First-principles data

A-La2O3, antimony atom occupying a lanthanum lattice site, charge +1, spin 1/2, about C3v symmetry, nucleus: O with 1 Sb at 1.99 Å and 3 La at 2.44 to 2.45 Å, 1.99 Å from the atom with the most spin; hybrid DFT (HSE06) (remark: this charge is never the stable one); ¹⁷O isotropic hyperfine coupling constant 5.18 MHz; electron–nuclear dipolar coupling constant T for ¹⁷O (A∥ = A_iso + 2T) 0.24 MHz; oxygen-17 quadrupole coupling constant (QCC) -4.16 MHz; η_EFG 0.00; net unpaired spin inside the atomic Voronoi polyhedron -0.007 electrons; N_s↑ − N_s↓ in the atom's PAW sphere -0.001 electrons